With HSE06+D3(BJ)//r2SCAN+rVV10, we obtain for In_4 cluster on the clean AlN(10-10) surface (lowest-energy structure found, unreacted with the surface) (remark: the same calculation in r2SCAN+rVV10 missed its lab check) a cohesive energy per atom of the adsorbed cluster, including its bonding to the surface, vs. free atoms (positive = bound) of 2.61 eV and a fragmentation energy, N → 2 + 2 atoms, both fragments adsorbed of 1.13 eV.
Calculations on Ru(0001)-supported Nb2 cluster (lowest-energy structure found, unreacted with the surface) with PBEsol (remark: the same calculation in r2SCAN+rVV10 missed its lab check; the program warned about an electronic state) yield a cohesive energy per atom of the adsorbed cluster, including its bonding to the surface, vs. free atoms (positive = bound) of 7.57 eV.
With PBEsol, we obtain for an adsorbed tin cluster of 5 atoms on graphene (lowest-energy structure found, unreacted with the surface) (remark: the same calculation in r2SCAN+rVV10 missed its lab check; the program warned about an electronic state) a cohesive energy per atom of the adsorbed cluster, including its bonding to the surface, vs. free atoms (positive = bound) of 2.74 eV.
Calculations on Sn_4 cluster on the clean TiN(100) surface (lowest-energy structure found, unreacted with the surface) with PBEsol (remark: the same calculation in r2SCAN+rVV10 missed its lab check; the program warned about an electronic state) yield a cohesive energy per atom of the adsorbed cluster, including its bonding to the surface, vs. free atoms (positive = bound) of 3.34 eV.
With rev-vdW-DF2, we obtain for Pt_5 cluster on monolayer WS2 (lowest-energy structure found, unreacted with the surface) (remark: the same calculation in r2SCAN+rVV10 missed its lab check; the program warned about an electronic state) a cohesive energy per atom of the adsorbed cluster, including its bonding to the surface, vs. free atoms (positive = bound) of 3.92 eV.
Calculations on a 6-atom Pt cluster adsorbed on Si(111) whose top Si atoms each carry one CH3 (lowest-energy structure found, unreacted with the surface) with PBEsol (remark: the same calculation in r2SCAN+rVV10 missed its lab check; a larger cell may hold a lower, longer shape; rests on an intact structure that is metastable against reacting with the surface; the program warned about an electronic state) yield a cohesive energy per atom of the adsorbed cluster, including its bonding to the surface, vs. free atoms (positive = bound) of 3.91 eV.
With r2SCAN+rVV10, we obtain for a 4-atom Mn cluster on bare monoclinic HfO2(-111) (lowest form found, unreacted with the surface) (remark: this method missed its lab check) a cohesive energy per atom of the adsorbed cluster, including its bonding to the surface, vs. free atoms (positive = bound) of 2.09 eV and a fragmentation energy, N → 2 + 2 atoms, both fragments adsorbed of 1.09 eV.
Calculations on In_4 cluster on monolayer MoS2 (lowest-energy structure found, unreacted with the surface) with HSE06+D3(BJ)//r2SCAN+rVV10 (remark: the same calculation in r2SCAN+rVV10 missed its lab check; a larger cell may hold a lower, longer shape) yield a cohesive energy per atom of the adsorbed cluster, including its bonding to the surface, vs. free atoms (positive = bound) of 1.87 eV and a fragmentation energy, N → 2 + 2 atoms, both fragments adsorbed of 1.02 eV.
Calculations on a 5-atom Sn cluster on hydroxylated α-Al2O3(0001), with 15.3 bridging OH per nm² (lowest-energy structure found, unreacted with the surface) with rev-vdW-DF2 (remark: the same calculation in r2SCAN+rVV10 missed its lab check; the program warned about an electronic state) yield a cohesive energy per atom of the adsorbed cluster, including its bonding to the surface, vs. free atoms (positive = bound) of 2.66 eV.